Simulation summary

## gas-phase protolysis TaHCp2Cl2 + HCl → TaCp2Cl3 + H2
PBE0-D3(BJ)//ωB97X-D3(BJ) results
remark: the same calculation in ωB97M-V missed its lab check on transition metals' reaction enthalpies
reaction enthalpy at 298 K: -31.7 kJ/mol

## SiH(CH3)(OH)2 + H2O → SiH(OH)3 + CH4 (gas-phase protonolysis)
CCSD(T)//ωB97X-D3(BJ) results
reaction enthalpy at 298 K: -115.2 kJ/mol